DFT results

crystal; space group; theory; remark; energy of mixing ΔE_mix (reference states: ZnHfO3 and ZnSnO3, both in space group Pnma) [meV/atom]
Zn4Hf3SnO12; P-1; hybrid DFT (HSE06); doubtful: it includes the strain energy of another functional's geometry; -0.296